Simulation summary

With r2SCAN meta-GGA, we obtain for Sr2CoCrO8 [P-1] a theoretical density of 4.03 g/cc and a cohesive energy of 4.89 eV/atom.
Calculations on ZnCoVO4 [Imma] with r2SCAN+U yield a theoretical density of 5.39 g/cc and an E_hull (compound itself excluded from the hull) of 1 meV/atom.
Calculations on Rh4Ge3Sb6Se3 [R-3] with r2SCAN+rVV10 yield a theoretical density of 7.36 g/cc, an E_hull (compound itself excluded from the hull) of 54 meV/atom and a cohesive energy of 4.21 eV/atom.
With r2SCAN+rVV10, we obtain for LiCa4GaAs2Te3 [P21/c] a theoretical density of 4.32 g/cc and a cohesive energy of 3.93 eV/atom.
With r2SCAN meta-GGA, we obtain for NiGeTe [P213] a theoretical density of 7.72 g/cc, an E_hull (compound itself excluded from the hull) of 86 meV/atom, a cohesive energy of 3.72 eV/atom and a N(EF) of 0.27 per eV per atom.
Calculations on ZrSn2O4 [P21/c] with r2SCAN+rVV10 yield a theoretical density of 6.27 g/cc, an E_hull (compound itself excluded from the hull) of 43 meV/atom and a cohesive energy of 5.90 eV/atom.
With r2SCAN meta-GGA, we obtain for Ti4Hg2C2N [P-3m1] a theoretical density of 8.81 g/cc, an E_hull (compound itself excluded from the hull) of 33 meV/atom, a cohesive energy of 5.37 eV/atom and a N(EF) of 0.44 per eV per atom.
Calculations on SrMgGe [P4/nmm] with r2SCAN meta-GGA yield a theoretical density of 3.90 g/cc, an E_hull (compound itself excluded from the hull) of -88 meV/atom, a cohesive energy of 3.10 eV/atom and a N(EF) of 0.02 per eV per atom.
Calculations on GeMoO4 [Cmmm] with r2SCAN+U yield a theoretical density of 6.20 g/cc.
With r2SCAN meta-GGA, we obtain for Ti7N8 [R-3m] a theoretical density of 5.22 g/cc, a cohesive energy of 6.46 eV/atom and a N(EF) of 0.295 per eV per atom.
Calculations on Y4C5 [Pbam] with r2SCAN meta-GGA yield a theoretical density of 4.77 g/cc, an E_hull (compound itself excluded from the hull) of 0 meV/atom, a cohesive energy of 6.53 eV/atom and a N(EF) of 0.35 per eV per atom.
With r2SCAN meta-GGA, we obtain for Na [P42/mnm] a theoretical density of 1.00 g/cc, an E_hull (compound itself excluded from the hull) of 12 meV/atom, a cohesive energy of 1.07 eV/atom and a N(EF) of 0.47 per eV per atom. In the lab, Na (bcc (W type), Im-3m) shows a cohesive energy of 108.4 kJ/mol (sublimation enthalpy). In the lab, Na (β, bcc, Im-3m) shows a density of 0.97 g/cm³ (293 K).
With r2SCAN meta-GGA, we obtain for KNaThIn2Pb3 [Pmm2] a theoretical density of 8.06 g/cc, an E_hull (compound itself excluded from the hull) of 96 meV/atom, a cohesive energy of 2.91 eV/atom and a N(EF) of 0.54 per eV per atom.
With r2SCANh, we obtain for Ga15AlHfSn7O40 [P1] a theoretical density of 5.95 g/cc and an E_hull (compound itself excluded from the hull) of 93 meV/atom.
Calculations on Mg2CoNiIr2 [Ama2] with r2SCAN meta-GGA yield a theoretical density of 10.52 g/cc, an E_hull (compound itself excluded from the hull) of 19 meV/atom, a cohesive energy of 4.78 eV/atom and a N(EF) of 0.52 per eV per atom.
Calculations on Cs6KBi3F20 [Fmm2] with r2SCAN+rVV10 yield a theoretical density of 4.61 g/cc, an E_hull (compound itself excluded from the hull) of 57 meV/atom and a cohesive energy of 3.66 eV/atom.